Calculated properties

We ran DFT (r2SCAN) on La<sub>3</sub>Ga<sub>5</sub>TaO<sub>14</sub> (lanthanum gallium tantalum oxide) (P321, No. 150) and found that its density ρ is 6.32 g/cc.

When the Ca-Zr-Ru compound CaZr<sub>4</sub>Ru<sub>5</sub> (P4/mmm, No. 123) is calculated with DFT (r2SCAN) (remark: metallic, and in good metals electrons carry most of the heat), the Pugh's ratio B/G is 2.01, the speed of longitudinal sound waves is 5.43 km s⁻¹, the transverse wave speed c<sub>T</sub> is 2.97 km s⁻¹, the average sound speed v<sub>avg</sub> is 3.31 km s⁻¹, the Debye temperature T<sub>D</sub> is 377 K and the κ<sub>L</sub>,min is 0.93 W m-1 K-1.

When AcCmV<sub>2</sub>O<sub>8</sub> (I-4m2, No. 119) is calculated with DFT (r2SCAN), the N<sub>v</sub> at 300 K is 2.8e+20 cm⁻³, the energy separation to the next valence band of the same spin is 0.00 eV and the absolute energy difference between the majority- and minority-spin VBMs is 0.49 eV.

We ran DFT (r2SCAN) on Rb<sub>3</sub>ZnO<sub>3</sub> (rubidium zinc oxide) (C2/m, No. 12) and found that its Zn–O nearest-neighbor distance is 1.91 Å and its Rb–O nearest-neighbor distance is 2.70 Å.

When perovskite-type LuRh<sub>3</sub>B is calculated with DFT (r2SCAN), the N_5d(E<sub>F</sub>) of Lu in states/(eV·Lu atom) is 0.050, the N_4f(E<sub>F</sub>) of Lu in states/(eV·Lu atom) is 0.001, the N_4d(E<sub>F</sub>) of Rh in states/(eV·Rh atom) is 0.98 and the N_2p(E<sub>F</sub>) of B in states/(eV·B atom) is 0.018.

When the La-Ir-Zn compound La<sub>8</sub>IrZn<sub>2</sub> (C2/m, No. 12) is calculated with DFT (r2SCAN), the average Bader volume of La is 29.7 Å3, the average Bader volume of Ir is 35.7 Å3 and the average Bader volume of Zn is 31.4 Å3.

When the Sc-Pt-In compound ScPt<sub>4</sub>In<sub>3</sub> (I4/mmm, No. 139) is calculated with DFT (r2SCAN), the optical absorption per unit volume of a small spherical particle in water between 400 and 700 nm is 23 μm²/μm³ and the optical absorption per unit volume of a small spherical particle in water between 700 and 1350 nm is 4.1 μm²/μm³.

When BaCuAmS3 (Cmcm) is calculated with DFT (r2SCAN), the ρ × λ (worst axis) is 418 ×10⁻¹⁶ Ω m² and the transport spin polarisation is 100 %.